Simulation summary

crystal, space group, method, result
NbCuZn, P21/m, r2SCAN meta-GGA, imaginary part of the interband dielectric function at 3 eV 16; imaginary part of the interband dielectric function at 5 eV 8.8
VNi2Pt2, "C2/m, No. 12", r2SCAN meta-GGA, imaginary part of the interband dielectric function at 3 eV 19; imaginary part of the interband dielectric function at 5 eV 6.3
Ba2Mg3GaGe4, "P-4m2, No. 115", r2SCAN meta-GGA, imaginary part of the interband dielectric function at 0.5 eV 14; imaginary part of the interband dielectric function at 0.75 eV 11; imaginary part of the interband dielectric function at 1 eV 11; imaginary part of the interband dielectric function at 1.25 eV 11; imaginary part of the interband dielectric function at 1.5 eV 10; imaginary part of the interband dielectric function at 2 eV 15
Y2RuIrGa4, "Amm2, No. 38", r2SCAN meta-GGA, imaginary part of the interband dielectric function at 0.5 eV 62; imaginary part of the interband dielectric function at 0.75 eV 40; imaginary part of the interband dielectric function at 1 eV 33; imaginary part of the interband dielectric function at 1.25 eV 27; imaginary part of the interband dielectric function at 1.5 eV 16; imaginary part of the interband dielectric function at 2 eV 15
Hf2NbPt, P4/mmm, r2SCAN meta-GGA, imaginary part of the interband dielectric function at 3 eV 11; imaginary part of the interband dielectric function at 5 eV 13
Ir2HfIn, "I4/mmm, No. 139", r2SCAN meta-GGA, imaginary part of the interband dielectric function at 0.5 eV 2.0; imaginary part of the interband dielectric function at 0.75 eV 4.9; imaginary part of the interband dielectric function at 1 eV 9.9; imaginary part of the interband dielectric function at 1.25 eV 11; imaginary part of the interband dielectric function at 1.5 eV 11; imaginary part of the interband dielectric function at 2 eV 14
Sc2Ni3Ru, "P6_3/mmc, No. 194", r2SCAN meta-GGA, imaginary part of the interband dielectric function at 0.5 eV 77; imaginary part of the interband dielectric function at 0.75 eV 70; imaginary part of the interband dielectric function at 1 eV 46; imaginary part of the interband dielectric function at 1.25 eV 35; imaginary part of the interband dielectric function at 1.5 eV 32; imaginary part of the interband dielectric function at 2 eV 29
Sr3Zn2, P4/mbm, r2SCAN meta-GGA, imaginary part of the interband dielectric function at 0.5 eV 62; imaginary part of the interband dielectric function at 0.75 eV 48; imaginary part of the interband dielectric function at 1 eV 36; imaginary part of the interband dielectric function at 1.25 eV 28; imaginary part of the interband dielectric function at 1.5 eV 15; imaginary part of the interband dielectric function at 2 eV 7.2
Yb4Mg4Fe3H22, "P-43m, No. 215", r2SCAN meta-GGA, imaginary part of the interband dielectric function at 0.5 eV 10; imaginary part of the interband dielectric function at 0.75 eV 6.5; imaginary part of the interband dielectric function at 1 eV 3.6; imaginary part of the interband dielectric function at 1.25 eV 1.8; imaginary part of the interband dielectric function at 1.5 eV 1.1; imaginary part of the interband dielectric function at 2 eV 1.9
PtAuAl2, P4mm, r2SCAN meta-GGA, imaginary part of the interband dielectric function at 3 eV 22; imaginary part of the interband dielectric function at 5 eV 8.6
NiPdPtAl, "Pmmm, No. 47", r2SCAN meta-GGA, imaginary part of the interband dielectric function at 3 eV 12; imaginary part of the interband dielectric function at 5 eV 5.9
Sc3ZrSi8, "Pmm2, No. 25", r2SCAN meta-GGA, imaginary part of the interband dielectric function at 3 eV 17; imaginary part of the interband dielectric function at 5 eV 12
Nb3WMo8, "Immm, No. 71", r2SCAN meta-GGA, imaginary part of the interband dielectric function at 0.5 eV 36; imaginary part of the interband dielectric function at 0.75 eV 26; imaginary part of the interband dielectric function at 1 eV 34; imaginary part of the interband dielectric function at 1.25 eV 37; imaginary part of the interband dielectric function at 1.5 eV 33; imaginary part of the interband dielectric function at 2 eV 25
CaIn, Pm-3m, r2SCAN meta-GGA, imaginary part of the interband dielectric function at 3 eV 8.3; imaginary part of the interband dielectric function at 5 eV 5.6
La4Mg3Ir2, "P2/m, No. 10", r2SCAN meta-GGA, imaginary part of the interband dielectric function at 3 eV 9.5; imaginary part of the interband dielectric function at 5 eV 7.2
Pt2RhGe, "Fmmm, No. 69", r2SCAN meta-GGA, imaginary part of the interband dielectric function at 0.5 eV 38; imaginary part of the interband dielectric function at 0.75 eV 40; imaginary part of the interband dielectric function at 1 eV 43; imaginary part of the interband dielectric function at 1.25 eV 40; imaginary part of the interband dielectric function at 1.5 eV 39; imaginary part of the interband dielectric function at 2 eV 31
Mg2Pd2Si, "C2/c, No. 15", r2SCAN meta-GGA, imaginary part of the interband dielectric function at 0.5 eV 60; imaginary part of the interband dielectric function at 0.75 eV 35; imaginary part of the interband dielectric function at 1 eV 35; imaginary part of the interband dielectric function at 1.25 eV 28; imaginary part of the interband dielectric function at 1.5 eV 24; imaginary part of the interband dielectric function at 2 eV 17
Zr6Ru7Ga16, "Fm-3m, No. 225", r2SCAN meta-GGA, imaginary part of the interband dielectric function at 0.5 eV 110; imaginary part of the interband dielectric function at 0.75 eV 78; imaginary part of the interband dielectric function at 1 eV 43; imaginary part of the interband dielectric function at 1.25 eV 35; imaginary part of the interband dielectric function at 1.5 eV 25; imaginary part of the interband dielectric function at 2 eV 19
Ta4V2Si5, "Ibam, No. 72", r2SCAN meta-GGA, imaginary part of the interband dielectric function at 3 eV 16; imaginary part of the interband dielectric function at 5 eV 11
PtCuAu3, "C2/c, No. 15", r2SCAN meta-GGA, imaginary part of the interband dielectric function at 3 eV 9.6; imaginary part of the interband dielectric function at 5 eV 5.1
Ta2NbTe6, "C2/m, No. 12", r²SCAN+rVV10, imaginary part of the interband dielectric function at 3 eV 8.6; imaginary part of the interband dielectric function at 5 eV 11
ScRhAu2, "P4/mmm, No. 123", r2SCAN meta-GGA, imaginary part of the interband dielectric function at 0.5 eV 3.3; imaginary part of the interband dielectric function at 0.75 eV 5.1; imaginary part of the interband dielectric function at 1 eV 14; imaginary part of the interband dielectric function at 1.25 eV 30; imaginary part of the interband dielectric function at 1.5 eV 50; imaginary part of the interband dielectric function at 2 eV 38
Ag12Zn3In, "P4/mmm, No. 123", r2SCAN meta-GGA, imaginary part of the interband dielectric function at 3 eV 3.2; imaginary part of the interband dielectric function at 5 eV 3.6
Ca2MgCu3Sn4, "P-4m2, No. 115", r2SCAN meta-GGA, imaginary part of the interband dielectric function at 0.5 eV 44; imaginary part of the interband dielectric function at 0.75 eV 25; imaginary part of the interband dielectric function at 1 eV 17; imaginary part of the interband dielectric function at 1.25 eV 15; imaginary part of the interband dielectric function at 1.5 eV 21; imaginary part of the interband dielectric function at 2 eV 14